Simulation summary

When SiGe7 [Cm, no. 8] is calculated with DFT (LDA), the electronic density of states near the Fermi level (within about 0.2 eV) is 0.031 states/eV per atom.